Calculated properties

[DFT (PBE)] Ti₄ZnPbC₂ (space group P6̄m2), uniaxial [112̄0] strain of -1%: mean transverse strain = 0.213 %
[DFT (PBEsol)] ordered CuGa₀.₅Al₀.₅O₂ (space group P3̄m1), uniaxial [112̄0] strain of +0.5%: mean transverse strain = -0.097 %